silicon-doped AlP (F-43m) with a dopant concentration of 7.6×10²⁰ atoms/cm³ (3.12% of the aluminum replaced), without spin-orbit coupling, periodic arrangement of neutral dopant atoms, undoped bulk r2SCAN cell dimensions
functional: LAK on r2SCAN geometries
remark: not checked against measurements
Fermi energy measured from the bottom of the conduction band: 0.289 eV